Simulation summary

formula; system; functional; remark; ⁶⁷Zn C_Q [MHz]; EFG asymmetry parameter η
reduced-density amorphous InGaZnO4 (ρ = 4.75 g cm⁻³); "Zn atom (bonded to 4 O; 2.89 Å from the defect) at interstitial H (charge +1; as a hydroxyl; nearest metals In at 2.5 Å, In at 2.6 Å, In at 2.7 Å, Zn at 2.9 Å and Ga at 3.2 Å)"; r²SCAN; "such values missed their lab check; a learned potential made the glass"; 33.5; 0.39